Cu(111)/HfSe3(001) was studied in r2SCAN+rVV10 (remark: this method failed a lab check: work of separation), where its work of separation equals 1.15 J/m².
Fd-3m La2Hf2O7(110) on F-43m GaSb(110) was studied in r2SCAN+rVV10, where its work of separation equals 0.434 J/m², its shortest distance across equals 1.90 Å and its interface dipole equals -1.11 eV.
Mg2Ge(110) on top of GeS(001) was studied in r2SCAN+rVV10 with HSE06 band edges, where its valence offset (film less substrate) equals 1.23 eV and its conduction offset (film less substrate) equals -0.0352 eV.
Within r2SCAN+rVV10, MgCl2(0001)/GaAs(110) is found to have a work of separation of 0.155 J/m², a shortest distance across of 3.49 Å and an interface dipole of -0.0523 eV.
Within r2SCAN+rVV10, MgAu(110)/Cu(111), coincidence cell 2 is found to have a work of separation of 2.47 J/m², a shortest distance across of 2.50 Å and a contact potential of -0.833 eV.
Within r2SCAN with HSE06 band edges, a PdGe/AlGaAs2(001) stack (remark: this method failed a lab check: a barrier's change between two contacts on one III–V crystal; this method failed a lab check: a barrier's change between two nitrides or other such compounds on Si or Ge) is found to have an electron barrier of 0.946 eV and a hole barrier of 0.793 eV.
Within r2SCAN+rVV10 with HSE06 band edges, I4/mmm In(101) on R-3 La4Ti3O12(0001) (remark: this method failed a lab check: a barrier's change between two metals on one substrate) is found to have an electron barrier of 0.573 eV and a hole barrier of 3.92 eV.
TiIr3(100)/orthorhombic CaSnO3(010) was studied in r2SCAN+rVV10 (remark: this method failed a lab check: work of separation), where its work of separation equals 3.60 J/m².
F-43m HoNiSb(110) on I-42d CuInS2(110) was studied in r2SCAN+rVV10, where its work of separation equals 1.45 J/m², its shortest distance across equals 2.29 Å and its interface dipole equals -1.16 eV.
Within r2SCAN+rVV10, P63/mmc Zr(0001) on Pm-3m SrZrO3(100), fit 3 (remark: this method failed a lab check: work of separation) is found to have a work of separation of 2.07 J/m².
Im-3m Ta(110) on Pnma La2TiO5(100) was studied in r2SCAN+rVV10 with HSE06 band edges (remark: this method failed a lab check: a barrier's change between two metals on one substrate), where its electron barrier equals 1.09 eV and its hole barrier equals 4.00 eV.
Within r2SCAN+rVV10, MgTe(11-20)/Si(100) is found to have a work of separation of 1.27 J/m², a shortest distance across of 2.58 Å and an interface dipole of -0.571 eV.
F-43m ScNiBi(110) on P21/c SrBiO3(10-1) was studied in r2SCAN+rVV10, where its work of separation equals 3.13 J/m², its shortest distance across equals 1.85 Å and its interface dipole equals -0.198 eV.
Within r2SCAN+rVV10, 1L ZrS3 supported on Mg(0001) (remark: the sheet didn't stay whole) is found to have a unrelaxed work of separation of 1.71 J/m², a spacing of 2.23 Å, a work function of the contact of 3.82 eV and a change of vacuum level on adding the sheet of 0.942 eV.
Within r2SCAN+rVV10, BeTe(110)/MoSe2(0001), coincidence cell 2 is found to have a work of separation of 0.228 J/m², a shortest distance across of 3.74 Å and an interface dipole of -0.137 eV.
Within r2SCAN+rVV10, Pnnm PtGe2(010) on P-3m1 Ta2C(01-11) is found to have a work of separation of 2.74 J/m², a shortest distance across of 2.06 Å and a contact potential of 0.132 eV.